DFT results

- ZrNi2P2 (zirconium nickel phosphide) (I4/mmm): PET-OMat-S (machine-learned potential) average volume per atom 13 A^3/atom
- Sc2CI2 (P-3m1), -0.5% biaxial strain in the (0001) plane: M06-SX computed E_g 0.8 eV
- V-Mn-Pt-Al compound VMnPt4Al2 (P4mm), +1.5% shear strain between [100] and [001]: r²SCAN DOS near E_F (about ±0.4 eV) 0.386 states/eV per atom, largest on-site spin moment 3.912 Bohr magnetons
- Pd-In compound Pd7In (I4/mmm): r²SCAN average volume per atom 15 A^3/atom